HSEsol predicts that ordered KAl0.5In0.5Te2 (I-42m) (remark: doubtful: it includes the strain energy of another functional's geometry) has a KInTe2–KAlTe2 mixing energy (I4/mcm endmembers as reference) of 2.333 meV/atom.